First-principles data

Cr1 Ga1 [Pm$\bar{3}$m]
functional: MS0
density of states within about 0.4 eV of the Fermi energy: 0.437 states/eV per atom
largest on-site spin moment: 3.443 μ_B

CsMnVF6 [P312]
functional: MACE-MPA-0 (machine-learned potential)
compression modulus: 17 GPa

In2Ga3Al3P8 [P3m1]
functional: r2SCAN
formation energy per atom: -0.53 eV/atom

Pb1 Se6 Sn4 Zn1 [P2/m]
functional: MS-PBEl
density of states within about 0.4 eV of the Fermi energy: 0.089 states/eV per atom

Ca8 Cd1 Ga1 Zn6 [Cmmm]
functional: r2SCAN
remark: doubtful: the k-mesh, or the interpolation on it, may be too coarse
unit cell dimension a: 7.385 Å
unit-cell parameter b: 14.72 Å
c-axis lattice parameter: 7.309 Å

Mn1 W5 [Cmmm], opposite spins on successive (010) layers
functional: r2SCAN
remark: doubtful: it includes the strain energy of another functional's geometry
total energy relative to the ferromagnetically initialized calculation: 50.86 meV per Mn atom

Co1 Pd1 V6 [Pm$\bar{3}$]
functional: LDA
density of states within about 0.2 eV of the Fermi energy: 1.323 states/eV per atom

VNiGa [P63/mmc]
functional: HSE06
remark: without LO-TO splitting
ω$_{max}$(Γ): 283 cm-1

A15 Nb$_{3}$Pt [Pm$\bar{3}$n]
functional: sX-LDA
calculated E$_{g}$: 0.00 eV
observed: band gap = 0 eV (A15, a metal, no gap)

Co1 Ni4 Pd2 Pt1 [P4/mmm]
functional: r2SCAN
calculated E$_{g}$: 0.00 eV

Ga1 Mn1 Ni2 [I4/mmm]
functional: LDA
m$_{L}$ (most magnetic element): 0.040 μ_B

Ca2 Ga3 La1 Pd1 Pt2 [Amm2], external pressure of 3 GPa
functional: MACE-MPA-0 (machine-learned potential)
atomic volume: 20.2 Å³ per atom

Mg1 Na4 Se6 Si2 [C2], uniaxial [100] strain of -3%, laterally clamped
functional: MS1
remark: doubtful
m$_{h}$* (harmonic average over directions): 1.510 m_0

Au4 Ni2 Ta1 V1 [C222], lattice parameters set to TaVPt$_{4}$Ni$_{2}$ values
functional: HSEsol
density of states within about 0.2 eV of the Fermi energy: 0.250 states/eV per atom
spin polarisation near the Fermi level: 17.44 %
largest on-site spin moment: 2.218 μ_B

Ba2 Cu2 Se1 Te2 [C2/m]
functional: PET-OMat-S (machine-learned potential)
remark: without LO-TO splitting
ω$_{max}$(Γ): 196 cm-1

Hg7O3Cl2 [Pbcm], -1% biaxial strain in the (001) plane
functional: CHGNet 0.3.0 (machine-learned potential)
E(ε) − E(0): -0.293 meV per atom
mean biaxial stress (tension positive): -0.128 GPa